According to rev-vdW-DF2, the reaction Rh(CO)* → Rh* + CO* on Rh(111) precovered with 9.9 AlCl per nm² (A = 1.01 nm²) has a Rh-C distance in the transition state (breaking bond) of 2.69 Å, a magnitude of the transition state's imaginary frequency (rigid slab) of 128 cm-1, a net Bader charge on the adsorbate in the transition state of -1.05 e and a zero-point correction to the forward barrier of -0.07 eV.